Computed values

Calculations on InGaP2(100) [zincblende (110)] covered by SrTl(110) with r2SCAN+rVV10 (remark: this method failed a lab check: work of separation) yield an ideal work of separation (W_sep) of 1.57 J/m².
Calculations on Im-3m Ta(110) on Pnma YScO3(001) with r2SCAN+rVV10 with HSE06 band edges (remark: this method failed a lab check: a barrier's change between two metals on one substrate) yield a φ_Bn of 2.53 eV and a φ_Bp of 3.77 eV.
Calculations on I-42m Cu2HgSiTe4(001) on C2/m GaTe(20-1) with r2SCAN+rVV10 yield an ideal work of separation (W_sep) of 0.259 J/m², a shortest distance across the interface of 2.63 Å and an interfacial dipole energy of 0.353 eV.
Calculations on cubic Ga1 Li2 Mg1 (No. 216) with r2SCAN yield a calculated VBM–CBM gap of 0.00 eV.